orthorhombic Al6Mn, under uniaxial strain of -2.25% in the [001] direction, other dimensions fixed | PBEsol+DMFT | maximum PM-phase persistent d-shell moment: 0.256 μB | highest instantaneous on-site magnetic moment of the d electrons: 1.871 μB | mass enhancement m*/m: 1.194
L21 Co2MnGe, +0.8% biaxial strain parallel to (001) | PBEsol+DMFT | maximum PM-phase persistent d-shell moment: 3.408 μB | highest instantaneous on-site magnetic moment of the d electrons: 3.587 μB
Nb3WS7Te in No. 6, -2.4% biaxial strain parallel to (001) | PBEsol+DMFT | maximum PM-phase persistent d-shell moment: 0.205 μB | highest instantaneous on-site magnetic moment of the d electrons: 1.690 μB | mass enhancement m*/m: 1.109
CoHfGe in No. 62, (001) plane strained biaxially by +2.4%, remaining dimensions unchanged | PBEsol+DMFT | maximum PM-phase persistent d-shell moment: 0.242 μB | highest instantaneous on-site magnetic moment of the d electrons: 1.433 μB | mass enhancement m*/m: 1.330
Au2Co2TeO6 in C2/m, on the lattice of Ag2Co2TeO6 | PBEsol+DMFT | maximum PM-phase persistent d-shell moment: 2.872 μB | highest instantaneous on-site magnetic moment of the d electrons: 2.898 μB
Pd2CoTi2Si4 in No. 164, uniaxial strain ε = +0.8% along [11-20] | PBEsol+DMFT | maximum PM-phase persistent d-shell moment: 0.197 μB | highest instantaneous on-site magnetic moment of the d electrons: 1.628 μB | mass enhancement m*/m: 1.153
Ru2Ge in No. 194 | PBEsol+DMFT | maximum PM-phase persistent d-shell moment: 0.540 μB | highest instantaneous on-site magnetic moment of the d electrons: 1.622 μB | mass enhancement m*/m: 1.486
FeCo in No. 164 | PBEsol+DMFT | maximum PM-phase persistent d-shell moment: 2.194 μB | highest instantaneous on-site magnetic moment of the d electrons: 2.553 μB
GaFeTi2 in No. 216, in the unit cell of Mn2FeGa | PBEsol+DMFT | maximum PM-phase persistent d-shell moment: 0.394 μB | highest instantaneous on-site magnetic moment of the d electrons: 1.710 μB | mass enhancement m*/m: 1.305
MoCrAs2 in No. 26, at 12 GPa | PBEsol+DMFT | maximum PM-phase persistent d-shell moment: 0.628 μB | highest instantaneous on-site magnetic moment of the d electrons: 2.062 μB | mass enhancement m*/m: 1.425
FePt3 in I4/mmm, -1.5% biaxial strain in the (001) plane | PBEsol+DMFT | maximum PM-phase persistent d-shell moment: 2.700 μB | highest instantaneous on-site magnetic moment of the d electrons: 2.894 μB
MnFeCu2Te4 in P-42m | PBEsol+DMFT | maximum PM-phase persistent d-shell moment: 3.505 μB | highest instantaneous on-site magnetic moment of the d electrons: 3.690 μB